Simulation summary

Crystal & Symmetry & Functional & Remark & ΔH_f [eV atom⁻¹] \\
\hline
chalcopyrite BeCN2 & - & MACE-MPA-0 (machine-learned potential) & - & -0.49 \\
BClBrI & P2_1/m & PET-OMat-S+D3(BJ) (machine-learned potential) & - & -0.77 \\
AgAlGeO4 & I-4 & r²SCAN+D3(BJ) & doubtful: it includes the strain energy of another functional's geometry & -1.97 \\
Sc6Al2CN & Fm-3m & DFT (PBEsol) & - & -0.91 \\
La3ZnSn2 & P4/mmm & DFT (PBEsol) & - & -0.60 \\
InGaSSe & Cm & r²SCAN+D3(BJ) & doubtful: it includes the strain energy of another functional's geometry & -0.69 \\
LaCuTe2 & Pmma & DFT (PBEsol) & - & -0.80 \\
Al5P3Sb2 & R3m & MS0 & - & -0.50 \\
Ca2Ga2O5 & Fmmm & r2SCAN meta-GGA & - & -2.62 \\
SrZn2O3 & Immm & RPA@r²SCAN & - & -2.14 \\
CrZrWN3 & P3m1 & r²SCAN+rVV10 & - & -0.80 \\
Rb3K3Te2SSe3 & R3 & SOGGA11 & - & -0.77 \\
TiTa2Mo & F-43m & PET-OMat-S (machine-learned potential) & - & 0.00 \\
K2PF5 & I4mm & DFT (PBEsol) & - & -2.55 \\
Al4NP2As & Pmm2 & DFT (PBEsol) & - & -0.57 \\
YRhP & P-62m & r2SCAN meta-GGA & - & -1.35 \\
AlGa3C2O2 & Fmm2 & r2SCAN meta-GGA & - & -0.91 \\
Mg2SnO4 & Cmc2_1 & DFT-LDA & doubtful: it includes the strain energy of another functional's geometry & -2.59 \\
Ti6IrSb & Pm-3 & PET-OMat-S (machine-learned potential) & - & -0.48 \\
MoSSe & P2_1/m & rVV10 & - & -0.68 \\
Zn2LaSi2 & P4/mmm & PET-OMAD-S (machine-learned potential) & - & -0.42 \\
LaSeO3F & P-1 & r2SCAN meta-GGA & - & -2.54 \\
ScTiP & P4/nmm & HSE06 hybrid DFT & doubtful: it includes the strain energy of another functional's geometry & -1.26 \\
Sn3SeTe2 & P-3m1 & PET-OMAD-S (machine-learned potential) & - & -0.34 \\
RbGdIn2I6 & R3 & MACE-MPA-0 (machine-learned potential) & - & -1.22 \\
SrAgZn2Al & Imm2 & SCAN & doubtful: it includes the strain energy of another functional's geometry & -0.28 \\
Au3GeBi2 & I4/mmm & OFR2 & - & 0.07 \\
BaCaScTaO6 & F-43m & r²SCAN+D3(BJ)-ATM & - & -3.46 \\
Y4NO3 & Pm-3m & HSE06 hybrid DFT & - & -2.65 \\
CsHBrI & Pm & DFT-LDA & - & -1.19 \\
RbKAlF5 & Pmmm & vdW-DF3-opt2 & - & -3.42 \\
Pb4Mg3Se2Te5 & R3m & r2SCAN meta-GGA & - & -0.67 \\